DFT results

amorphous form of InGaZnO4, Zn atom (bonded to 4 O; 3.09 Å from the defect) at interstitial H (charge +1; as a hydroxyl; nearest metals Ga at 2.4 Å, Zn at 2.6 Å, Ga at 2.6 Å, Ga at 3.1 Å and Zn at 3.1 Å) by HSE06 on r²SCAN geometries (remark: such values missed their lab check; a learned potential made the glass) -> quadrupole coupling C_Q of ⁶⁷Zn -18.6 MHz
Rh_6 adsorbed on TMS-functionalized α-cristobalite SiO2(101) (2.4 O-TMS and 2.4 OH groups per nm²), putative global minimum, unreacted with the surface by PBEsol (remark: the same calculation in r2SCAN+rVV10 missed its lab check; may include a change of the surface itself; an atom lies within the surface) -> energy per atom relative to the bulk metal 2.67 eV, binding energy per atom against free atoms (positive if bound) 4.01 eV
amorphous HfO2 surface bearing 6.7 OH groups per nm², (cyclopentadienyl)tris(dimethylamido)hafnium adsorbed on a full inhibitor layer of ethanol (bound by EtOH + OH* → C2H5O* + H2O; 5.9 per nm²), less one molecule per cell,, slab cell with a surface area of 1.19 nm² by optB88-vdW//r²SCAN+rVV10 (remark: not checked against measurements; one patch of a glass that a learned potential made) -> molecular adsorption energy (negative if bound) -1.20 eV
clean Ru(0001) surface, reaction AlMe2(OiPr) → AlMe(OiPr)* + Me* (AlMe2(OiPr) = isopropoxodimethylaluminium) at a full inhibitor layer of aniline (bound by aniline → C6H6N* + ½ H2; 1.9 per nm²), less one molecule per cell,, slab cell with a surface area of 1.57 nm² by r²SCAN+rVV10 (remark: not checked against measurements; from a constrained structure, not a true saddle) -> transition-state energy (relative to the separated reactants) -2.59 eV
reaction Mo(CH2CHCH2)(Cp)* → Mo(CH2CHCH2)* + (Cp)* on Mo(321) by rev-vdW-DF2 (remark: this method missed its lab check; the barrier may be too low, as DFT didn't follow the whole path; the barrier may be far too high, as the path may not begin at the reactant's lowest pose) -> activation barrier from the adsorbed reactant 0.97 eV